{"formula": "monoclinic InAl₃As₄ (010)", "sg": "Cm", "case": "4.1 Å slab", "xc": "DFT-PBEsol", "E_surf [J m-2]": 0.60}
{"formula": "rock-salt zirconium(III) nitride (001)", "case": "6.8 Å slab", "xc": "PET-OMat-S (machine-learned potential)", "E_surf [J m-2]": 1.15}
{"formula": "orthorhombic iron tetraboride (010)", "sg": "Pnnm", "case": "5.3 Å slab", "xc": "DFT (r2SCAN)", "remark": "doubtful: it includes the strain energy of another functional's geometry", "E_surf [J m-2]": 3.95}
{"formula": "monoclinic gallium orthoniobate (110)", "sg": "C2/m", "case": "7.2 Å slab", "xc": "DFT (r2SCAN)", "remark": "doubtful: it includes the strain energy of another functional's geometry", "E_surf [J m-2]": 0.71}
{"formula": "cubic TiGa₃ (111)", "sg": "Pm3̄m", "case": "4.5 Å slab", "xc": "DFT (LDA)", "remark": "doubtful: it includes the strain energy of another functional's geometry", "E_surf [J m-2]": 1.23}
{"formula": "CrB-type NbB", "sg": "Cmcm", "case": "(001) surface, 7.9 Å film", "xc": "DFT-PBEsol", "remark": "doubtful: it includes the strain energy of another functional's geometry", "E_surf [J m-2]": 3.56}
{"formula": "wurtzite gallium(III) antimonide (101̄0)", "case": "14.9 Å slab", "xc": "DFT-PBEsol", "E_surf [J m-2]": 0.47}
{"formula": "fluorite-type barium dichloride (111)", "case": "4.3 Å slab", "xc": "DFT (LDA)", "remark": "doubtful: it includes the strain energy of another functional's geometry", "E_surf [J m-2]": 0.36}